| Compound | Symmetry | Functional | Result |
|---|---|---|---|
| bismuth oxide BiO2 | P4_2/mnm, #136 | r²SCAN | nearest-neighbour Bi–O distance 2.22 Å |
| Ta2PdSe2S4 | C2/m, #12 | r²SCAN+rVV10 | nearest-neighbour Pd–S distance 2.34 Å; nearest-neighbour Ta–S distance 2.47 Å; nearest-neighbour Ta–Se distance 2.63 Å |
| Ag-In compound Ag8In | I4/mmm, #139 | r²SCAN | shortest Ag–Ag distance 2.89 Å; nearest-neighbour Ag–In distance 2.94 Å |
| Cu6Zn3Sn3Se4S8 | Cm | r²SCAN | nearest-neighbour Cu–S distance 2.28 Å; nearest-neighbour Zn–S distance 2.35 Å; nearest-neighbour Cu–Se distance 2.42 Å; nearest-neighbour Sn–S distance 2.45 Å |
| CuV2O6 | P-1 | r²SCAN | nearest-neighbour V–O distance 1.66 Å; nearest-neighbour Cu–O distance 1.89 Å |
| Au2TeSe | Cm | r²SCAN+rVV10 | nearest-neighbour Au–Se distance 2.46 Å; nearest-neighbour Au–Te distance 2.60 Å |
| LaYS3 | P21/m | r²SCAN | nearest-neighbour Y–S distance 2.64 Å; nearest-neighbour La–S distance 2.87 Å |
| Ba-Rh compound BaRh | P6_3/mmc, #194 | r²SCAN+rVV10 | shortest Rh–Rh distance 2.53 Å; nearest-neighbour Ba–Rh distance 3.27 Å |